Pb2SnTiO6 (Pm, no. 6) by GGA-PBE -> shortest interatomic distance involving Pb 2.486 angstrom
PbTiO3 (Amm2, no. 38) by GGA-PBEsol (remark: doubtful) -> shortest interatomic distance involving Pb 2.456 angstrom
Pb2SnTiS6 (Pm, no. 6) by rVV10 -> shortest interatomic distance involving Pb 2.849 angstrom